{"formula": "LaCo2Al", "sg": "R-3m, no. 166", "xc": "PET-OMat-S (machine-learned potential)", "isotropic shear modulus μ (Hill approximation) [GPa]": 32.37, "VRH-averaged elastic modulus E [GPa]": 84.98, "elastic constant C11 [GPa]": 153.3, "elastic constant C12 [GPa]": 78.35, "elastic constant C13 [GPa]": 36.35, "elastic constant C33 [GPa]": 101.9}
{"formula": "Mn3Sn2Al", "sg": "Cmmm, no. 65", "xc": "PET-OMat-S (machine-learned potential)", "remark": "not the ground state", "isotropic shear modulus μ (Hill approximation) [GPa]": 33.59, "VRH-averaged elastic modulus E [GPa]": 83.36, "Hill-averaged Poisson ratio": 0.241, "longitudinal sound velocity v_l (polycrystalline) [km/s]": 3.687, "v_t (polycrystal) [km/s]": 2.154, "θ_D from elastic constants [K]": 279.9}
{"formula": "ordered In0.6Ga0.4N", "sg": "R3m, no. 160", "xc": "PET-OMAD-S (machine-learned potential)", "isotropic shear modulus μ (Hill approximation) [GPa]": 62.16, "VRH-averaged elastic modulus E [GPa]": 163.1, "elastic constant C11 [GPa]": 238.0, "elastic constant C12 [GPa]": 98.15, "elastic constant C13 [GPa]": 84.45, "elastic constant C33 [GPa]": 294.8}
{"formula": "SrBi2S4", "sg": "Cmcm, no. 63", "xc": "DFT (PBEsol)", "isotropic shear modulus μ (Hill approximation) [GPa]": 25.19, "VRH-averaged elastic modulus E [GPa]": 66.39, "Hill-averaged Poisson ratio": 0.318, "longitudinal sound velocity v_l (polycrystalline) [km/s]": 4.007, "v_t (polycrystal) [km/s]": 2.071}
{"formula": "KTlO2", "sg": "P-3m1, no. 164", "xc": "PET-MAD-S 1.6 (machine-learned potential)", "isotropic shear modulus μ (Hill approximation) [GPa]": 28.14, "VRH-averaged elastic modulus E [GPa]": 75.52, "elastic constant C11 [GPa]": 144.8, "elastic constant C12 [GPa]": 69.26, "elastic constant C13 [GPa]": 27.27, "elastic constant C33 [GPa]": 180.0}
{"formula": "Lu2CN2O2", "sg": "P6_3/mmc, no. 194", "xc": "SevenNet-l3i5 (machine-learned potential)", "isotropic shear modulus μ (Hill approximation) [GPa]": 37.03, "VRH-averaged elastic modulus E [GPa]": 101.8, "elastic constant C11 [GPa]": 195.2, "elastic constant C12 [GPa]": 97.26, "elastic constant C13 [GPa]": 97.04, "elastic constant C33 [GPa]": 257.6}
{"formula": "CuPS4", "sg": "P-1, no. 2", "xc": "PET-OMAD-S+D3(BJ) (machine-learned potential)", "isotropic shear modulus μ (Hill approximation) [GPa]": 8.00, "VRH-averaged elastic modulus E [GPa]": 21.37, "Hill-averaged Poisson ratio": 0.336}
{"formula": "Zr3MoIr2", "sg": "Cmmm, no. 65", "xc": "PET-MAD-S 1.6 (machine-learned potential)", "isotropic shear modulus μ (Hill approximation) [GPa]": 52.30, "VRH-averaged elastic modulus E [GPa]": 141.1, "Hill-averaged Poisson ratio": 0.348, "longitudinal sound velocity v_l (polycrystalline) [km/s]": 4.411, "v_t (polycrystal) [km/s]": 2.127, "θ_D from elastic constants [K]": 271.3}
{"formula": "Ta2NbAu6", "sg": "R-3m, no. 166", "xc": "PET-MAD-S 1.6 (machine-learned potential)", "isotropic shear modulus μ (Hill approximation) [GPa]": 64.59, "VRH-averaged elastic modulus E [GPa]": 173.1, "highest Gamma-point phonon wavenumber of the calculated cell [1/cm]": 192.6, "E_mix (ref. NbAu2 and TaAu2, both P6/mmm) [meV/atom]": 0.304, "Hill-averaged Poisson ratio": 0.340, "longitudinal sound velocity v_l (polycrystalline) [km/s]": 3.890}
{"formula": "Ba2ZrS2Te2", "sg": "I4/mmm, no. 139", "xc": "DFT (PBEsol)", "isotropic shear modulus μ (Hill approximation) [GPa]": 24.21, "VRH-averaged elastic modulus E [GPa]": 62.55, "elastic constant C11 [GPa]": 115.7, "elastic constant C12 [GPa]": 37.08, "elastic constant C13 [GPa]": 18.14, "elastic constant C33 [GPa]": 83.36}
{"formula": "YNbS4", "sg": "P2/c", "xc": "PET-MAD-S 1.6 (machine-learned potential)", "isotropic shear modulus μ (Hill approximation) [GPa]": 30.41, "VRH-averaged elastic modulus E [GPa]": 80.82, "Hill-averaged Poisson ratio": 0.329, "longitudinal sound velocity v_l (polycrystalline) [km/s]": 5.508, "v_t (polycrystal) [km/s]": 2.782, "θ_D from elastic constants [K]": 332.2}
{"formula": "Sc4Zr", "sg": "I4/m", "xc": "SevenNet-l3i5 (machine-learned potential)", "isotropic shear modulus μ (Hill approximation) [GPa]": 25.61, "VRH-averaged elastic modulus E [GPa]": 67.88, "elastic constant C11 [GPa]": 94.60, "elastic constant C12 [GPa]": 47.44, "elastic constant C13 [GPa]": 51.94, "elastic constant C33 [GPa]": 89.89}